diamond cubic Si [Fd-3m], Ge_Si–C_i complex, charge +1, spin 1/2, about Cs symmetry, nucleus: Si with 1 C at 1.77 Å and 2 Si at 2.29 Å, 1.77 Å from the atom with the most spin / DD-PBE0 on HSE06 geometries (remark: sensitive to the k-mesh; rough, as it's sensitive to the k-mesh; the isotropic part lacks core polarization) / ²⁹Si isotropic hyperfine coupling constant: 27.7 MHz / ²⁹Si dipolar hyperfine coupling T (A∥ = a_iso + 2T): 0.11 MHz